Crystal & Space group & Case & Method & Result \\
\hline
trigonal Co$_2$RhMo(11$\bar{2}$0) & P3m1 & 8.0 Å slab & SOGGA & density of states within about 0.2 eV of the Fermi level 1.304 states/eV per atom; spin polarisation near the Fermi level -30.98 %; largest spin moment on one atom 1.926 μB \\
trigonal Ga$_2$NbZr$_3$C$_2$(11$\bar{2}$0) & P3m1 & 8.1 Å slab & HLE17 & density of states within about 0.2 eV of the Fermi level 0.584 states/eV per atom \\